First-principles data

| Crystal | Symmetry | System | Functional | Formation energy of a 5 nm particle, from slabs that a learned potential relaxed and DFT didn't [eV per atom] |
|---|---|---|---|---|
| Sc3MgIr4 intermetallic | Im-3m, no. 229 | face: (1 1 0) | r2SCAN, with faces that a learned potential relaxed and DFT didn't | -0.641 |